Computed values

r²SCAN with HSE06 band edges predicts that a nitrogen-on-oxygen substitution (NO) in BaDy2O5Pd (P4/mbm, No. 127) (Wyckoff position 8k (0.36, 0.86, 0.26), at the defect's most favourable chemical potential limit) has a formation energy at the VBM for charge state 0 of 3.90 eV and a formation energy at the VBM for charge state -1 of 5.69 eV. r²SCAN+rVV10 with HSE06 band edges gives antisite copper on the silicon sublattice (CuSi) in stannite-type CdCu2SiTe4 (in the growth regime where the defect forms most readily) (remark: further charges may be stable) a formation energy at the VBM for charge state -2 of 2.28 eV and a formation energy at the VBM for charge state -3 of 3.66 eV. r²SCAN with HSE06 band edges gives S vacancy in Er2HfS5 (Pnma) (site 8d at 0.1 0.04 0.66, in the growth that favours it most) (remark: further charges may be stable) a formation energy at the VBM for charge state +2 of -1.84 eV and a formation energy at the VBM for charge state +1 of -0.14 eV. r²SCAN with HSE06 band edges gives an aluminum-on-germanium substitution (AlGe) in AuGe4Rb3 (Pmmn, No. 59) (Wyckoff position 4e (0.25, 0.64, 0.17), at the chemical potential limit most favorable to the defect) a formation energy at the VBM for charge state -1 of 1.72 eV. r²SCAN with HSE06 band edges gives Y on Ba's site in Ba2Si (Pnma) (site 4c at 0.15 0.25 0.58, in the growth that favours it most) (remark: further charges may be stable) a formation energy at the VBM for charge state +1 of -0.16 eV and a formation energy at the VBM for charge state 0 of 0.14 eV. r²SCAN+rVV10 with HSE06 band edges gives a lithium-on-zinc substitution (LiZn) in Se2TeZn3 (Cc, No. 9) (4a site, fractional coordinates 0.02, 0.24, 0.5, growth limit where the defect forms most readily) a formation energy at the VBM for charge state 0 of 1.11 eV and a formation energy at the VBM for charge state -1 of 1.17 eV. r²SCAN with HSE06 band edges gives a vacancy on the oxygen sublattice (VO) in AgO3Te (P2_1/m, No. 11) (4f site at (0.26, 0.06, 0.72), in equilibrium with the decomposition phases) a formation energy at the VBM for charge state 0 of 1.10 eV, a formation energy at the VBM for charge state -1 of 3.36 eV and a formation energy at the VBM for charge state -2 of 4.62 eV. r²SCAN+rVV10 with HSE06 band edges predicts that Sb on Sn's site in PbSnTe2 (R3m) (in the growth that favours it most) (remark: further charges may be stable) has a formation energy at the VBM for charge state +1 of 0.17 eV and a formation energy at the VBM for charge state -1 of 0.80 eV.